crystal, system, functional, remark, result
bare Ru(0001) surface, "surface Ru atom (bonded to 2 H and 9 Ru; level with the adsorbate-free surface's top heavy atom) beside reacted H2 (split into 2 × H (on Ru)), adsorption density 0.99 nm⁻²", RPBE ΔSCF on r2SCAN+rVV10 geometries, other products may be lower, "Ru 3d5/2 binding energy (referenced to the Fermi level, calibrated to one measured line) 279.73 eV; Ru 3d5/2 binding energy shift relative to the substrate peak -0.26 eV"
bare RuAl(110), "surface Ru atom (bonded to 6 Al and 4 Ru, and to Si and Cl of the adsorbate; 0.2 Å above the adsorbate-free surface's top heavy atom; one of 2 alike) beside reacted Si2Cl6 (split into Cl3Si2 (on Ru) and 3 × Cl (on Al and Ru)), coverage 1.00 per nm²", RPBE ΔSCF on r2SCAN+rVV10 geometries, "its lab check passed, but had no case like this; its calibration, in a metal, may not carry over; other products may be lower", "Ru 3d5/2 binding energy (referenced to the Fermi level, calibrated to one measured line) 279.06 eV"